DFT results

bare Al(111) substrate, ordered monolayer of the carboxylic acid C5H10O2 (R-COOH → RCOO* + ½ H2, R = butyl) by r2SCAN+rVV10 on rev-vdW-DF2 geometries (remark: not checked against measurements; a thicker slab binds a little more weakly; a small difference, which magnifies errors) -> grafting energy per additional molecule between grafting densities of 3.63 and 4.15 nm⁻² (negative = favourable) -1.7 eV, grafting energy per additional molecule between grafting densities of 4.15 and 4.84 nm⁻² (negative = favourable) -2.2 eV
SiH$_{2}$CH$_{3}$ adsorbed on the (010) surface of NiSi with mixed Ni/Si termination (lattice parameters b < a < c) by rev-vdW-DF2 (remark: a bond is so stretched that an adsorbate may be little more than its pieces; some starts fell apart, so it may be short-lived) -> net Bader charge of the adsorbate -0.32 e, work function shift on adsorption at 1 adsorbate per 1.16 nm² -0.54 eV, maximum harmonic vibrational wavenumber of the adsorbate 3036 1/cm